- Ta₇Co intermetallic in Im3̄m, same cell size and shape as V₇Co: r2SCAN+rVV10 net magnetization 0.03 μ_B/atom
- RuNiCoGa intermetallic in F4̄3m: PBEsol+SOC net magnetization 0.53 μ_B/atom
- sodium scandium titanium oxide (Na₂ScTiO₄) in P2/m, under biaxial strain of +2.4% in the (001) plane: DFT (r2SCAN) net magnetization 0.12 μ_B/atom
- Sc₄ZrTaCo₆ intermetallic in I4/mmm: AM05 net magnetization 0.20 μ_B/atom
- Co3 Ge2 Si1 Ti3 in P6̄2m, -3% [112̄0] uniaxial strain: AM05 net magnetization 0.00 μ_B/atom
- Hf3CrN4 in R-3m: PBEsol+SOC net magnetization 0.23 μ_B/atom
- VFe5Al2 in R-3m: DFT (PBEsol) (remark: doubtful: a reported test of magnetic order or of stability may not show what is said of it) net magnetization 0.39 μ_B/atom
- Mn2Cu2N in P4/mmm: DFT (r2SCAN) net magnetization 1.45 μ_B/atom
- CoPt₇ intermetallic in Fm3̄m, ferromagnetic (001) planes stacked antiferromagnetically: DFT (r2SCAN) (remark: doubtful) net magnetization 0.00 μ_B/atom
- Co₃Ni₄ intermetallic in I4/mmm, at p = 6 GPa: MS-B86bl net magnetization 1.13 μ_B/atom
- Co5PbGe in P4/mmm: DFT (PBEsol) net magnetization 0.68 μ_B/atom
- Ni₅Cu₇ intermetallic in P3m1: vdW-DF2 net magnetization 0.13 μ_B/atom
- Rb2MnBr4 in Fmmm, +2% uniaxial strain along [001], other dimensions held: hybrid DFT (HSE06) net magnetization 0.00 μ_B/atom
- ErPt₂Zn₃ intermetallic in P6/mmm: DFT (PBEsol) net magnetization 0.40 μ_B/atom
- VPd₆Au₂ intermetallic in C2/m: DFT (PBEsol) net magnetization 0.09 μ_B/atom
- tin tantalum vanadium sulfide (SnTaVS₆) in P3̄1c: DFT-LDA net magnetization 0.09 μ_B/atom